compound; space group; case; theory; density of states N(E) averaged over approximately EF ± 0.2 eV [states/eV per atom]
monoclinic Zn2Ca3Ge4 (010) surface; C2/m; thickness t = 4.2 Å; r2SCAN+D3(BJ); 0.511